r²SCAN+U run on NiCoP4O12 [C2/c] finished: Ni 3d electron count per atom (filled states) = 8.2, mean energy of the filled nickel 3d states measured from the valence band edge = -2.48 eV, Co 3d electron count per atom (filled states) = 7.1, mean energy of the filled cobalt 3d states measured from the valence band edge = -2.09 eV, P 3p electron count per atom (filled states) = 1.1, mean energy of the filled phosphorus 3p states measured from the valence band edge = -6.48 eV
r²SCAN run on orthorhombic VCrNiPt [#47] finished: V 3d electron count per atom (filled states) = 3.9, occupied V 3d band centre relative to EF = -1.98 eV, Cr 3d electron count per atom (filled states) = 5.1, occupied Cr 3d band centre relative to EF = -1.94 eV, Ni 3d electron count per atom (filled states) = 8.8, occupied Ni 3d band centre relative to EF = -2.07 eV